{"compound": "rhombohedral Hf4C3N(01-18) surface", "space_group": "R-3m, #166", "method": "PBEsol", "specific surface energy [J m⁻²]": 1.87}
{"compound": "trigonal Ta2Se", "space_group": "P-3m1, #164", "method": "vdW-DF-cx", "heat of formation [eV atom⁻¹]": -0.17}
{"compound": "monoclinic Y2Zr2N3(31-1) surface", "space_group": "C2/m, #12", "method": "r2SCAN", "remark": "on (31−1), next to Y and Zr", "E_ads(dissociated H2, adjacent fragments, r2SCAN) [eV]": -0.96}
{"compound": "cubic Zr26PtP27", "space_group": "Fm-3m, #225", "method": "PBEsol", "density [g cm⁻³]": 5.85, "energy relative to competing phases [meV atom⁻¹]": 84, "density of states at the Fermi energy [per eV per atom]": 0.43}
{"compound": "tetragonal Sr2MnSbO6", "space_group": "I4/m, #87", "method": "HSE06", "net magnetization [μ_B/atom]": 0.40}
{"compound": "orthorhombic LuAlSi", "space_group": "Cmcm, #63", "method": "r2SCAN", "heat of formation [eV atom⁻¹]": -0.62}
{"compound": "orthorhombic Lu2NiIn2Sn4(151) surface", "space_group": "Cmmm, #65", "system": "no spin", "method": "PBEsol", "specific surface energy [J m⁻²]": 0.98}
{"compound": "orthorhombic Rb2VO3", "space_group": "Cmcm, #63", "method": "HSE06", "calculated minimum vertical gap between the valence and conduction bands [eV]": 3.57, "calculated band gap with SOC [eV]": 3.49}